Calculations on YRu2Ge2 (I4/mmm) with PBEsol yield a resistivity at 300 K of a square wire 8 nm wide of 23.5 μΩ cm.